Computed values

r2SCAN-L run on hafnium molybdenum carbide (HfMoC) (No. 69) finished: energy of formation = -0.1 eV per atom
RPA@r2SCAN run on scandium indium gallium nitride (ScInGa2N4) (No. 8) finished: energy of formation = -0.5 eV per atom
TM run on A15 Mo3Ge finished: energy of formation = -0.2 eV per atom [experiment: formation enthalpy -21 kJ/mol]
r²SCAN run on calcium lead tin telluride (CaPbSn2Te4) (No. 10) finished: energy of formation = -0.7 eV per atom
GGA-PBEsol run on SrSO4 (I41/amd) finished: energy of formation = -2.3 eV per atom [experiment: SrSO4 (Pnma): formation enthalpy -1444.7 kJ/mol (298 K)]
r²SCAN run on Sc-Ru-Ga compound ScRu2Ga (No. 225) finished: energy of formation = -0.5 eV per atom
LDA run on Hf2NbS3Te3 (No. 156) (remark: doubtful: it includes the strain energy of another functional's geometry) finished: energy of formation = -1.0 eV per atom
PET-OMat-S (machine-learned potential) run on cadmium nitride (CdN6) (No. 5) finished: energy of formation = 0.4 eV per atom [experiment: CdN6 (Pbca): formation enthalpy 107.8 kcal/mol, or 0.6678 eV/atom (298 K)]
GGA-PBEsol run on cesium rhenium chloride (CsReCl6) (No. 148) finished: energy of formation = -1.1 eV per atom
r²SCAN run on BaPdLiGa (R3m) finished: energy of formation = -0.5 eV per atom
r²SCAN run on TiTaCuC (R3m) finished: energy of formation = -0.4 eV per atom
r2SCAN+D3(BJ) run on HfPtSe3Te (No. 156) finished: energy of formation = -1.0 eV per atom
MACE-MPA-0 (machine-learned potential) run on Y-Sc-Pt-Pd compound YScPtPd (No. 216) finished: energy of formation = -1.0 eV per atom
r2SCAN+D3(BJ) run on MgAgSe2O6 (C2/m) finished: energy of formation = -1.1 eV per atom
LDA run on TiRuPt (P63/mmc) finished: energy of formation = -0.6 eV per atom
HSE run on copper aluminum telluride (No. 115) (remark: doubtful: it includes the strain energy of another functional's geometry) finished: energy of formation = -0.5 eV per atom
PET-OMat-S (machine-learned potential) run on CaNi4SiP2 (No. 123) finished: energy of formation = -0.7 eV per atom
MS2 run on BaSrSi (F-43m) finished: energy of formation = -0.3 eV per atom
GGA-PBEsol run on Mg-Hf-Cu-Zn compound MgHfCuZn (No. 216) finished: energy of formation = -0.2 eV per atom
r²SCAN run on Hg3Sn2Se2Te3 (No. 160) finished: energy of formation = -0.2 eV per atom
HSE run on zinc gallium silicide (ZnGa3Si4) (No. 44) (remark: doubtful: it includes the strain energy of another functional's geometry) finished: energy of formation = 0.4 eV per atom
GGA-PBEsol run on SrZnF5 (C2/c) finished: energy of formation = -2.6 eV per atom
PET-MAD-S 1.6 (machine-learned potential) run on A15 Nb3Si (Pm-3n) finished: energy of formation = -0.4 eV per atom
r2SCAN+D3(BJ)+SOC run on Hf-Ir-Ag compound Hf2IrAg (No. 123) finished: energy of formation = -0.5 eV per atom
optB88-vdW run on silver arsenide (No. 59) (remark: doubtful: it includes the strain energy of another functional's geometry) finished: energy of formation = 0.1 eV per atom
LDA run on ordered Ge0.75Sn0.25Te (No. 121) finished: energy of formation = 0.2 eV per atom
r²SCAN run on CsRbAuF6 (Cm) finished: energy of formation = -2.0 eV per atom
r2SCAN+rVV10 run on ordered Hf0.5Zr1.5N (No. 38) finished: energy of formation = -1.4 eV per atom
optB88-vdW run on Nb-Ir-Pb compound NbIrPb (No. 216) finished: energy of formation = -0.1 eV per atom
GGA-PBEsol run on CsMg4P3 (P4/mmm) finished: energy of formation = -0.7 eV per atom
optB86b-vdW run on Cu2PdZn4 (I4/mmm) finished: energy of formation = -0.1 eV per atom
GGA-PBEsol run on Hf2N2Se (No. 194) finished: energy of formation = -1.7 eV per atom